DFT results

[GGA-PBEsol] BaMgAg2V2O8 (No. 147), +1.6% strain along [0001], no Poisson relaxation: calculated smallest valence-to-conduction band gap at the same k-point = 2.822 eV
[revPBE0] Li2SiSe3 (No. 36): calculated smallest valence-to-conduction band gap at the same k-point = 4.244 eV, median energy of optical excitations = 7.988 eV
[LC-ωPBE] Tl2Pd3Se4 (Fmmm): calculated smallest valence-to-conduction band gap at the same k-point = 4.112 eV
[sX-LDA] BiAs2InSe2Te4 (No. 6), under biaxial strain of +1.5% in the (001) plane: calculated smallest valence-to-conduction band gap at the same k-point = 0.462 eV